{"formula": "H interstitial in amorphous In-Ga-O (In:Ga = 3:1)", "xc": "HSE06", "remark": "a learned potential made the glass; not checked against measurements; some of its traps are shallow in r2SCAN, and may ionise in a larger cell", "std. dev. across sites of the relative energy of OH with two neighboring trapped electrons vs. the hydride (charge -1) [eV]": 0.64}